DFT results

TaW2N3 in P-3m1, #164, keeping the TaNb2N3 lattice
functional: DFT-PBE
near-Fermi-level density of states (DOS, window half-width ≈ 0.2 eV): 0.507 states/eV per atom

VSSe in P-6m2, #187, biaxially strained by -1% in the (0001) plane
functional: LDA (VWN)
near-Fermi-level density of states (DOS, window half-width ≈ 0.2 eV): 1.008 states/eV per atom
maximum local spin moment: 0.001 Bohr magnetons